Simulation summary

## interstitial-type O defect near the boundary of a SiO$_{2}$ layer on Si$_{3}$N$_{4}$, within amorphous SiO$_{2}$, 3.0 Å off interface 1, attached to 2 Si in charge state q = 0, to 2 Si in charge state q = -2
HISS results
remark: one site in one model; a metastable level in HSE06; the defect moves or rebonds away from this site; its depth differs with its charge; the same calculation in HSE06 missed its lab check
0/-1 trap level above the valence band edge of amorphous Si$_{3}$N$_{4}$: 2.06 eV

## H interstitial near the amorphous Al$_{2}$O$_{3}$/amorphous Si$_{3}$N$_{4}$ interface, distance to interface 1 = 4.6 Å, in a-Al$_{2}$O$_{3}$, CN(O) = 1 at q = +1, CN(Al) = 1 at q = -1
HSE06 results
remark: one site in one model; a metastable level; the H stays a proton, with its electrons on the stack's own atoms; its depth differs with its charge; this method missed its lab check
+1/0 trap level above the valence band edge of amorphous Si$_{3}$N$_{4}$: 2.76 eV
E$_{CBM}$(a-Si$_{3}$N$_{4}$) − ε(+1/0): 1.68 eV
+1/0 trap level above the valence band edge of amorphous Al$_{2}$O$_{3}$: 5.17 eV
E$_{CBM}$(a-Al$_{2}$O$_{3}$) − ε(+1/0): 0.26 eV